[TiF(OH)4]²⁻(aq), doublet, trigonal-bipyramidal by ωB97M-V/SMD//B3LYP-D4 with 12 explicit outer waters → total IAO charge on the outer water molecules -0.75 e